First-principles data

formula, system, functional, remark, energy of the transition state relative to the neutral passivated site alone and a hole at the valence edge of Si [eV]
a Si dangling bond (backed by three Si) near the interface of Al2O3 on Si(001), "0.9 Å into the Si from interface 1, the upper (001) face of Si against Al2O3, total charge +1, reaction: Si-H → bare Si + H in a nearby bond", r²SCAN, one path at one site in one model; the same calculation in HSE06 missed its lab check, 1.93